Calculated properties

Task: estimate the ωB97M-V//r2SCAN+rVV10 result for the ligand transfer Cl* + Hhfac → hfac* + HCl, which hands hfac to a top Mg atom (originally bonded to 5 Cl) on MgCl₂ (10-14) surface (surface unit cell of 1.56 nm²) (remark: not checked against measurements).
Answer: adsorption energy before reaction (negative if bound) -0.89 eV, reaction energy ΔE = E(separated products) − E(separated reactants) -0.02 eV, ΔE from separated reactants to adsorbed products, prior to desorption -0.20 eV and E_des of the gaseous product 0.17 eV

Q: What does r2SCAN with HSE06 band edges give for oxygen-site chlorine (ClO) in alpha-tellurium(IV) oxide (remark: the host's gap may be too narrow; the carriers probably lie mostly on the host's atoms; this method missed its lab check)?
A: The (+/-) level relative to the valence band maximum is 3.02 eV and the (+/-) level's depth below the conduction band minimum is 1.15 eV.

Task: estimate the RPBE result for platinum (Fm-3m) (shear plane (111), shear direction [-1-12], remaining stresses zero) (remark: not checked against measurements; sensitive to the electronic smearing; in r2SCAN an instability sets in before the peak).
Answer: engineering shear strain γm corresponding to the stress maximum 16.2 %

Q: What does TASK on r2SCAN geometries give for tetragonal SnO₂ (P42/mnm) with 4.17% of the Sn atoms replaced by Ti (1.1×10²¹ cm⁻³) (neutral dopants in a periodic supercell, undoped r2SCAN lattice parameters, without SOC) (remark: the same calculation in HSE06 missed its lab check)?
A: The theoretical bandgap shift upon doping, measured between the host-like band edges is 0.107 eV.

Q: What does B2GP-PLYP-D3(BJ)//ωB97X-D3(BJ) give for the GaH₂⁻ + H dissociation channel of electron attachment to an isolated GaH₃ molecule (remark: not checked against measurements)?
A: The minimum energy thermochemically required for the reaction at 0 K is 2.28 eV.

Q: What does r2SCAN give for niobium(III) nitride (Fm-3m) (shear plane (001), shear direction [110], remaining stresses zero) (remark: in r2SCAN the structure is unstable, or nearly so, even before it's strained)?
A: The ΔV/V0 at shear strain γ = 17.5% is 0.1 %, the ΔV/V0 at shear strain γ = 21% is 0.1 %, the ΔV/V0 at shear strain γ = 24.5% is 0.1 %, the ΔV/V0 at shear strain γ = 28% is 0.1 %, the ΔV/V0 at shear strain γ = 31.5% is 0.1 % and the ΔV/V0 at shear strain γ = 35% is 0.3 %.

Q: What does r2SCAN-D4//ωB97X-D3(BJ) give for the gas-phase dissociation Al(NH2)3 → Al(NH2)2 + NH2 (remark: not checked against measurements)?
A: The BDE at 0 K is 4.32 eV.

Q: What does r2SCAN give for wurtzite GaN with Sc on 41.7% of the cation sites ((0001) film at +3% biaxial strain, one quasi-random Ga28Sc20N48 cell, single domain) (remark: not checked against measurements)?
A: The second-order elastic constant C11 is 251 GPa, the second-order elastic constant C12 is 123 GPa, the second-order elastic constant C13 is 116 GPa, the second-order elastic constant C33 is 140 GPa and the second-order elastic constant C44 is 94 GPa.